At the MS2 level, SnPbGe2Si2 [P1] (remark: doubtful: it includes the strain energy of another functional's geometry) shows a mixing energy relative to SnGeSi and PbGeSi in the Ima2 structure of 16.04 meV/atom.